Fe8Co2AlSn [I4/mmm] | GGA-PBEsol | second-order elastic constant C13: 140.0 GPa | second-order elastic constant C33: 250.9 GPa | second-order elastic constant C44: 122.6 GPa | maximum site-projected spin moment: 2.568 μ_B | Hill-averaged Poisson ratio: 0.270 | longitudinal wave velocity of the polycrystalline aggregate: 5.929 km/s
TaNbRu [I4mm] | GGA-PBEsol | second-order elastic constant C13: 177.5 GPa | second-order elastic constant C33: 349.3 GPa | second-order elastic constant C44: 91.13 GPa | Hill-averaged Poisson ratio: 0.375
LiIrS2 [P-3m1] | HISS | second-order elastic constant C13: 40.68 GPa | second-order elastic constant C33: 96.23 GPa | second-order elastic constant C44: 30.59 GPa | Hill-averaged Poisson ratio: 0.265 | longitudinal wave velocity of the polycrystalline aggregate: 4.654 km/s | transverse elastic wave velocity in the polycrystal: 2.632 km/s
BaAl2Se4 [I422] | GGA-PBEsol | second-order elastic constant C13: 18.27 GPa | second-order elastic constant C33: 85.91 GPa | second-order elastic constant C44: 20.45 GPa | Hill-averaged Poisson ratio: 0.253 | longitudinal wave velocity of the polycrystalline aggregate: 3.631 km/s | transverse elastic wave velocity in the polycrystal: 2.087 km/s
BaZnBiH [P3m1] | GGA-PBEsol | second-order elastic constant C13: 22.55 GPa | second-order elastic constant C33: 52.53 GPa | second-order elastic constant C44: 32.31 GPa | Hill-averaged Poisson ratio: 0.214 | longitudinal wave velocity of the polycrystalline aggregate: 3.339 km/s | transverse elastic wave velocity in the polycrystal: 2.013 km/s
Li2Cu2TiS4 [I-42m] | GGA-PBEsol | second-order elastic constant C13: 28.45 GPa | second-order elastic constant C33: 56.00 GPa | second-order elastic constant C44: 9.91 GPa | Hill-averaged Poisson ratio: 0.320 | longitudinal wave velocity of the polycrystalline aggregate: 4.713 km/s | transverse elastic wave velocity in the polycrystal: 2.427 km/s
CsLaO2 [R-3m] | GGA-PBEsol | second-order elastic constant C13: 34.24 GPa | second-order elastic constant C33: 110.7 GPa | second-order elastic constant C44: 20.41 GPa | Hill-averaged Poisson ratio: 0.296 | longitudinal wave velocity of the polycrystalline aggregate: 4.388 km/s | transverse elastic wave velocity in the polycrystal: 2.362 km/s
CsScO2 [R-3m] | GGA-PBEsol | second-order elastic constant C13: 35.74 GPa | second-order elastic constant C33: 206.7 GPa | second-order elastic constant C44: 34.20 GPa | Hill-averaged Poisson ratio: 0.265 | longitudinal wave velocity of the polycrystalline aggregate: 5.713 km/s | transverse elastic wave velocity in the polycrystal: 3.233 km/s
BaMg2Au [R3m] | GGA-PBEsol | second-order elastic constant C13: 18.69 GPa | second-order elastic constant C33: 34.92 GPa | second-order elastic constant C44: 10.80 GPa | direction-averaged ω_p: 4.314 eV | in-plane Drude plasma frequency: 4.855 eV | ω_p ∥ c: 2.948 eV
Al5AsSb4 [I-4] | GGA-PBEsol | second-order elastic constant C13: 42.96 GPa | second-order elastic constant C33: 85.05 GPa | second-order elastic constant C44: 39.17 GPa | Hill-averaged Poisson ratio: 0.273 | Vickers hardness predicted by an empirical model: 4.604 GPa | longitudinal wave velocity of the polycrystalline aggregate: 4.853 km/s
Cs4TlF5 [I4] | GGA-PBEsol | second-order elastic constant C13: 13.87 GPa | second-order elastic constant C33: 42.84 GPa | second-order elastic constant C44: 7.59 GPa | Hill-averaged Poisson ratio: 0.312 | longitudinal wave velocity of the polycrystalline aggregate: 2.647 km/s | transverse elastic wave velocity in the polycrystal: 1.384 km/s
KPO3 [R3m] | GGA-PBEsol | second-order elastic constant C13: 4.03 GPa | second-order elastic constant C33: 16.90 GPa | second-order elastic constant C44: 3.84 GPa | Hill-averaged Poisson ratio: 0.329 | longitudinal wave velocity of the polycrystalline aggregate: 2.933 km/s | transverse elastic wave velocity in the polycrystal: 1.482 km/s
BeCd2Zn5Se8 [R3m] | GGA-PBEsol | second-order elastic constant C13: 39.76 GPa | second-order elastic constant C33: 118.8 GPa | second-order elastic constant C44: 21.28 GPa | Hill-averaged Poisson ratio: 0.323 | longitudinal wave velocity of the polycrystalline aggregate: 4.196 km/s | transverse elastic wave velocity in the polycrystal: 2.146 km/s
NbGe2 [I4/mmm] | r²SCAN | second-order elastic constant C13: 75.98 GPa | second-order elastic constant C33: 336.3 GPa | second-order elastic constant C44: 156.7 GPa | Hill-averaged Poisson ratio: 0.177 | longitudinal wave velocity of the polycrystalline aggregate: 6.277 km/s | transverse elastic wave velocity in the polycrystal: 3.933 km/s
LaNiGe [P-6m2] | GGA-PBEsol | second-order elastic constant C13: 70.58 GPa | second-order elastic constant C33: 113.0 GPa | second-order elastic constant C44: 22.69 GPa | direction-averaged ω_p: 3.928 eV | in-plane Drude plasma frequency: 4.484 eV | ω_p ∥ c: 2.463 eV
RbCu3OSe [P3m1] | GGA-PBEsol | second-order elastic constant C13: 13.29 GPa | second-order elastic constant C33: 19.86 GPa | second-order elastic constant C44: 7.75 GPa | Hill-averaged Poisson ratio: 0.324 | longitudinal wave velocity of the polycrystalline aggregate: 2.571 km/s | transverse elastic wave velocity in the polycrystal: 1.310 km/s
MgCu2In [P4/mmm] | HSE | second-order elastic constant C13: 69.51 GPa | second-order elastic constant C33: 97.57 GPa | second-order elastic constant C44: 52.84 GPa | Hill-averaged Poisson ratio: 0.315 | longitudinal wave velocity of the polycrystalline aggregate: 4.253 km/s | transverse elastic wave velocity in the polycrystal: 2.211 km/s
W2IrRh [P4/mmm] | GGA-PBEsol | second-order elastic constant C13: 225.1 GPa | second-order elastic constant C33: 580.8 GPa | second-order elastic constant C44: 227.3 GPa | direction-averaged ω_p: 7.007 eV | in-plane Drude plasma frequency: 7.448 eV | ω_p ∥ c: 6.031 eV
KCoSe2 [R3m] | GGA-PBEsol | second-order elastic constant C13: 31.25 GPa | second-order elastic constant C33: 90.36 GPa | second-order elastic constant C44: 28.38 GPa | Hill-averaged Poisson ratio: 0.261 | longitudinal wave velocity of the polycrystalline aggregate: 4.511 km/s | transverse elastic wave velocity in the polycrystal: 2.566 km/s
Fe2Mn2Al [R-3m] | GGA-PBEsol | second-order elastic constant C13: 109.9 GPa | second-order elastic constant C33: 413.9 GPa | second-order elastic constant C44: 90.99 GPa | maximum site-projected spin moment: 1.882 μ_B | Hill-averaged Poisson ratio: 0.297 | longitudinal wave velocity of the polycrystalline aggregate: 6.874 km/s
WPt2Al [P4/mmm] | r²SCAN | second-order elastic constant C13: 204.7 GPa | second-order elastic constant C33: 358.9 GPa | second-order elastic constant C44: 95.77 GPa | Hill-averaged Poisson ratio: 0.329 | longitudinal wave velocity of the polycrystalline aggregate: 4.832 km/s | transverse elastic wave velocity in the polycrystal: 2.442 km/s
Sr2MgLi [P4mm] | HSE | second-order elastic constant C13: 10.98 GPa | second-order elastic constant C33: 23.20 GPa | second-order elastic constant C44: 11.90 GPa | Hill-averaged Poisson ratio: 0.222 | longitudinal wave velocity of the polycrystalline aggregate: 3.587 km/s | transverse elastic wave velocity in the polycrystal: 2.144 km/s
CaYSn2 [P4/mmm] | GGA-PBEsol | second-order elastic constant C13: 42.05 GPa | second-order elastic constant C33: 101.6 GPa | second-order elastic constant C44: 30.77 GPa | direction-averaged ω_p: 5.599 eV | in-plane Drude plasma frequency: 6.152 eV | ω_p ∥ c: 4.282 eV
VB2 [R-3m] | r²SCAN | second-order elastic constant C13: 89.19 GPa | second-order elastic constant C33: 752.9 GPa | second-order elastic constant C44: 234.7 GPa | Hill-averaged Poisson ratio: 0.200 | longitudinal wave velocity of the polycrystalline aggregate: 10.43 km/s | transverse elastic wave velocity in the polycrystal: 6.388 km/s
Zn5S2SeTe2 [I-4m2] | GGA-PBEsol | second-order elastic constant C13: 50.39 GPa | second-order elastic constant C33: 82.86 GPa | second-order elastic constant C44: 36.91 GPa | Hill-averaged Poisson ratio: 0.305 | longitudinal wave velocity of the polycrystalline aggregate: 4.380 km/s | transverse elastic wave velocity in the polycrystal: 2.319 km/s
RuRhGa2 [P4/mmm] | GGA-PBEsol | second-order elastic constant C13: 162.0 GPa | second-order elastic constant C33: 342.0 GPa | second-order elastic constant C44: 106.1 GPa | Hill-averaged Poisson ratio: 0.303 | longitudinal wave velocity of the polycrystalline aggregate: 5.780 km/s | transverse elastic wave velocity in the polycrystal: 3.070 km/s
Rb2CaCdAs2 [P-4m2] | GGA-PBEsol | second-order elastic constant C13: 14.88 GPa | second-order elastic constant C33: 37.27 GPa | second-order elastic constant C44: 10.17 GPa | Hill-averaged Poisson ratio: 0.256 | longitudinal wave velocity of the polycrystalline aggregate: 3.255 km/s | transverse elastic wave velocity in the polycrystal: 1.865 km/s
NaCd2AlS4 [I-42m] | GGA-PBEsol | second-order elastic constant C13: 45.66 GPa | second-order elastic constant C33: 49.01 GPa | second-order elastic constant C44: 24.53 GPa | Hill-averaged Poisson ratio: 0.362 | longitudinal wave velocity of the polycrystalline aggregate: 4.477 km/s | transverse elastic wave velocity in the polycrystal: 2.081 km/s
Zn2BiS [R-3m] | GGA-PBEsol | second-order elastic constant C13: 47.32 GPa | second-order elastic constant C33: 106.5 GPa | second-order elastic constant C44: 25.00 GPa | Hill-averaged Poisson ratio: 0.328 | longitudinal wave velocity of the polycrystalline aggregate: 3.676 km/s | transverse elastic wave velocity in the polycrystal: 1.859 km/s
ordered Mg0.4Cd0.4Hg0.2Te [R3m] | GGA-PBEsol | second-order elastic constant C13: 26.86 GPa | second-order elastic constant C33: 61.93 GPa | second-order elastic constant C44: 11.06 GPa | Hill-averaged Poisson ratio: 0.352 | longitudinal wave velocity of the polycrystalline aggregate: 3.228 km/s | transverse elastic wave velocity in the polycrystal: 1.544 km/s
MoPt2Au [P4/mmm] | HSE | second-order elastic constant C13: 186.4 GPa | second-order elastic constant C33: 303.3 GPa | second-order elastic constant C44: 80.85 GPa | Hill-averaged Poisson ratio: 0.342 | longitudinal wave velocity of the polycrystalline aggregate: 4.322 km/s | transverse elastic wave velocity in the polycrystal: 2.120 km/s
CuPbF6 [R-3] | GGA-PBEsol | second-order elastic constant C13: 16.19 GPa | second-order elastic constant C33: 61.13 GPa | second-order elastic constant C44: 17.05 GPa | maximum site-projected spin moment: 0.779 μ_B | Hill-averaged Poisson ratio: 0.165 | longitudinal wave velocity of the polycrystalline aggregate: 2.516 km/s